DFT results

| Crystal | Symmetry | Case | Functional | Remark | Result |
|---|---|---|---|---|---|
| Cd5OS4 | I-4m2 | (1110) surface | the study of adsorption in HSE06+D4 (starting from r2SCAN's structures) | at this coverage | energy change on hydrogen adsorption using the HSE06 hybrid functional with Grimme's D4 dispersion -0.33 eV |
| CaPt4In6 | I-42m | (110) surface | the study of adsorption in HSE06+D4 (starting from r2SCAN's structures) | - | energy change on hydrogen adsorption using the HSE06 hybrid functional with Grimme's D4 dispersion -0.75 eV; ΔE$_{ads}$(CO) at the HSE06-D4 level -1.68 eV; hydrogen adsorption energy minus CO adsorption energy from HSE06 with the D4 dispersion correction 0.94 eV |
| rhombohedral Hf$_2$CN(01$\bar{1}$8) surface | R$\bar{3}$m, #166 | - | the study of adsorption in HSE06+D4 (starting from r2SCAN's structures) | - | energy change on hydrogen adsorption using the HSE06 hybrid functional with Grimme's D4 dispersion -0.35 eV |
| trigonal Ti$_6$Al$_2$C(10$\bar{1}$0) surface | P$\bar{3}$m1, #164 | - | the study of adsorption in HSE06+D4 (starting from r2SCAN's structures) | - | energy change on hydrogen adsorption using the HSE06 hybrid functional with Grimme's D4 dispersion -1.38 eV |
| CaLaCu4 | Immm | (011) surface | the study of adsorption in HSE06+D4 (starting from r2SCAN's structures) | - | energy change on hydrogen adsorption using the HSE06 hybrid functional with Grimme's D4 dispersion -0.81 eV |
| monoclinic Pd$_2$Cu$_5$(201) surface | C2/c, #15 | - | the study of adsorption in HSE06+D4 (starting from r2SCAN's structures) | - | energy change on hydrogen adsorption using the HSE06 hybrid functional with Grimme's D4 dispersion -0.38 eV; ΔE$_{ads}$(CO) at the HSE06-D4 level -1.44 eV; hydrogen adsorption energy minus CO adsorption energy from HSE06 with the D4 dispersion correction 1.06 eV |
| tetragonal Zr$_3$Te(001) surface | I$\bar{4}$, #82 | - | the study of adsorption in HSE06+D4 (starting from r2SCAN's structures) | - | energy change on hydrogen adsorption using the HSE06 hybrid functional with Grimme's D4 dispersion -1.12 eV |
| herzenbergite (SnS) | - | (100) facet | the study of adsorption in HSE06+D4 (starting from r2SCAN+rVV10's structures) | - | energy change on hydrogen adsorption using the HSE06 hybrid functional with Grimme's D4 dispersion 1.44 eV |